First-principles data

[r²SCAN+rVV10 on rev-vdW-DF2 geometries] pristine (111) facet of Cu, ordered monolayer of the amine C4H11N (R-NH2 → RNH2*, R = butyl), molecular coverage 4.55 nm⁻², 1 per periodic cell (remark: this kind of calculation missed its lab check; such changes were mostly too negative): change in work function on coating = -2.90 eV